Formula; Symmetry; Method; Remark; Bulk over shear modulus; Longitudinal sound speed [km/s]; Transverse sound speed [km/s]; Mean sound speed [km/s]; Debye temperature [K]; Minimum lattice thermal conductivity [W/(m K)]
cubic Cr₄RuIr; F-43m, #216; r²SCAN; metallic, and in good metals electrons carry most of the heat; 2.03; 6.59; 3.59; 4.01; 520; 1.5
triclinic ZnAu₂(CN)₈·8H₂O; P-1, #2; r2SCAN+rVV10; -; 2.61; 3.36; 1.69; 1.90; 248; 0.72
orthorhombic SrPdAl₄; Pmma, #51; r²SCAN; metallic, and in good metals electrons carry most of the heat; 1.41; 5.12; 3.09; 3.42; 374; 0.85
monoclinic Bi₂AsS₂; C2/m, #12; r2SCAN+rVV10; -; 1.69; 3.09; 1.78; 1.97; 199; 0.42
cubic YSc₆Te₈; Fm-3m, #225; r2SCAN+rVV10; metallic, and in good metals electrons carry most of the heat; 1.61; 4.43; 2.58; 2.87; 285; 0.60
orthorhombic Nb₈Ir; Fmmm, #69; r²SCAN; metallic, and in good metals electrons carry most of the heat; 3.32; 5.30; 2.46; 2.77; 318; 0.85
tetragonal BeCdGe₂As₄; I-4, #82; r²SCAN; -; 1.64; 4.85; 2.82; 3.12; 330; 0.73
tetragonal La₂PdZn₇; P-4m2, #115; r²SCAN; metallic, and in good metals electrons carry most of the heat; 4.10; 3.82; 1.64; 1.85; 205; 0.55
orthorhombic Ni₂HfGe; Cmcm, #63; r²SCAN; metallic, and in good metals electrons carry most of the heat; 2.49; 5.03; 2.57; 2.88; 356; 0.97
monoclinic BaZr₂F₁₀; C2/c, #15; r²SCAN; -; 2.51; 3.78; 1.93; 2.16; 258; 0.69
Ti3Zn2Sn; Cmmm; r²SCAN; metallic, and in good metals electrons carry most of the heat; 1.51; 5.64; 3.34; 3.70; 431; 1.0
monoclinic IrVSe₄; Cm, #8; r2SCAN+rVV10; -; 1.94; 3.17; 1.75; 1.95; 212; 0.49
hexagonal SmCuAl; P-62m, #189; r²SCAN; metallic, and in good metals electrons carry most of the heat; 2.14; 4.43; 2.38; 2.66; 292; 0.70
orthorhombic perovskite GdRuO₃; -; r²SCAN; -; 2.72; 5.90; 2.93; 3.29; 431; 1.3
LiMgAs; F-43m; r²SCAN; -; 1.24; 5.91; 3.69; 4.06; 449; 1.0
cubic Rb₂NaTmCl₆; Fm-3m, #225; r2SCAN+rVV10; -; 1.79; 3.65; 2.06; 2.30; 223; 0.46